Ni segregated at the Σ9 (221)[1-10] symmetric tilt grain boundary in fcc Ag (lowest-energy interstitial site, one solute atom per 0.76 nm²) was studied in DFT (r2SCAN) (remark: this method missed its lab check), where its segregation energy from a substitutional site in bulk Ag (negative if bound) equals 0.13 eV.